Task: estimate the HSE12s result for Ba2Si3 [Cmcm].
Answer: computed bandgap 0.0 eV

Task: estimate the r2SCAN meta-GGA result for oxygen incorporated on the nitrogen sublattice (site 4 of 5) in ScAl4N5 [Cm] (1 in 15).
Answer: lattice parameter a 10.53 Å, lattice constant b 3.150 Å, c lattice constant 7.755 Å, average nearest-neighbor distance at the 4-coordinate dopant site 2.004 Å and change in cell volume per atom -0.076 %

Q: What does HSE06 hybrid DFT give for Zn5S2SeTe2 [I-4m2]?
A: The lattice parameter a is 4.094 Å, the c lattice constant is 28.64 Å, the ρ is 5.017 g/cm3, the mean nearest-neighbour distance is 2.473 Å and the minimum atomic pair distance r_min is 2.401 Å.

Q: What does mTASK give for SrAuSbTe3 [P2_1/m]?
A: The electron effective mass is 0.28 m_0.

Task: estimate the optB88-vdW result for Pd3Ni5Ge4 [Pm].
Answer: density of electronic states g(E) within roughly 0.4 eV on either side of the Fermi level 0.489 states/eV per atom

Task: estimate the GGA-PBEsol result for a neutral Sr vacancy (site 2 of 2) in Sr3Ti2SnO9 [P-3m1] (30-atom cell, from the pure elements) (remark: doubtful).
Answer: defect formation enthalpy ΔHf 8.9 eV

Q: What does HSE06 hybrid DFT give for a neutral nitrogen antisite on the phosphorus site (site 1 of 4) in Al6NP4As [Pm] (24-atom cell, from the pure elements) (remark: doubtful: it includes the strain energy of another functional's geometry)?
A: The defect formation enthalpy ΔHf is 0.4 eV.

Q: What does r2SCAN meta-GGA give for silicon incorporated on the selenium sublattice in CZTSe (Cu2ZnSnSe4) [I-42m] (1 in 16)?
A: The lattice parameter a is 5.668 Å, the c lattice constant is 11.46 Å, the average nearest-neighbor distance at the 4-coordinate dopant site is 2.389 Å and the change in cell volume per atom is -0.479 %.